## H/Si(110) (H-capped everywhere but the reacting site), band of the wag of SiH2 bonded to Cl and Ge (one mode per cell) at the reacting site before the step SiH2Cl* → SiH* + HCl(g) (at two bonded surface atoms (Ge-SiH2Cl and Ge-H)), 1.3 nm² cell
PBEsol results
ω$_{harm}$: 749 1/cm